Computed values

At the LDA level, Pt2RhCu3 (space group P4/mmm) shows a net moment of 0.00 μB/atom.
According to HSE12s, monoclinic Ni1 V1 (space group P2_1/m) (under uniaxial strain of +1.6% in the [010] direction) has a density of states within about 0.2 eV of the Fermi level of 0.859 states/eV per atom, a mean Fermi velocity of 3.486 10⁵ m/s, an energy relative to the unstrained cell of 2.718 meV/atom and a uniaxial stress, positive in tension of 4.345 GPa.
At the GGA-PBEsol level, orthorhombic F1 H2 Tl3 (space group Immm) (at p = 1.5 GPa) (remark: doubtful) shows a lattice constant a of 3.518 Å, a lattice constant b of 5.296 Å, a lattice constant c of 11.18 Å and a mean distance to the nearest neighbour of 2.450 Å.
According to HISS, zinc-blende MnN (space group F-43m) (remark: without LO-TO splitting) has a top optical phonon of 561 cm-1.
At the GW (G0W0@PBE) level, CaMg2Sb2 (space group P-3m1) shows a calculated smallest direct gap of 2.018 eV.
At the HSE level, monoclinic S2 Se4 Te1 Zn7 (space group Cm) (+1.8% [001]/[010] shear strain) shows a calculated band gap of 1.86 eV.
At the r²SCAN level, MnP-type PtSi (remark: without LO-TO splitting) shows a top optical phonon of 411 cm-1.
At the HSE level, InSn (space group P4/mmm) (remark: doubtful) shows a mean Fermi velocity of 13.30 10⁵ m/s.